Computed values

When Hf-substituted In2O3 (Ia-3, 1.56% of In atoms replaced, dopant density 4.8×10²⁰ cm⁻³) (dopants: neutral and periodic, site neighbors: 6 O, lattice: undoped r2SCAN, site symmetry: 2, SOC: off) is calculated with LAK on r²SCAN geometries (remark: the same calculation in HSE06 missed its lab check; another form is close in energy, and other methods may prefer it), the computed change in the band gap on doping (between the host-like band edges) is 0.039 eV.
When Sn-substituted GaSb (F-43m, 3.12% Sn occupancy on the Sb site, 5.5×10²⁰ cm⁻³) (non-SOC calculation, ordered array of charge-neutral dopants, undoped r2SCAN+rVV10 cell parameters) is calculated with LAK on r²SCAN geometries (remark: the same calculation in HSE06 missed its lab check), the computed change in the band gap on doping (between the host-like band edges) is -0.033 eV.